At the r2SCAN+rVV10 level, the etch step (*Si)2(*SiI)SiI + HF(g) → (*Si)2SiIF + *SiHI (HF breaking the Si-Si dimer bond) on Si(100)(2×1) with two I atoms per dimer (one on each Si) (cell area 1.18 nm²) (remark: includes the strain of a crowded layer) shows a Si-F distance at the transition state (a bond that the reaction forms) of 1.92 Å, a Si-H distance at the transition state (a bond that the reaction forms) of 1.75 Å, a scissile F–H bond length in the transition structure of 1.19 Å, a scissile Si–Si bond length in the transition-state geometry of 2.82 Å and a lower bound on the imaginary frequency of the transition state of 1072 cm⁻¹.
At the r2SCAN+rVV10 level, the etch step (*C)SiF3 + HF(g) → *CH + SiF4(g) (HF breaking the last Si-C back bond; once the site has reacted with 2 HF) on 4H-SiC(0001) with a single hydrogen atom chemisorbed on each first-layer Si atom (cell area 0.98 nm²) (remark: on the hexagonally stacked one of this polytype's two terraces; other bonds change too; the saddle covers only a later part of the step) shows a Si-F distance at the transition state (a bond that the reaction forms) of 2.65 Å, a C-H distance at the transition state (a bond that the reaction forms) of 1.32 Å, a scissile F–H bond length in the transition structure of 1.23 Å, a scissile Si–C bond length in the transition structure of 1.86 Å and a lower bound on the imaginary frequency of the transition state of 770 cm⁻¹.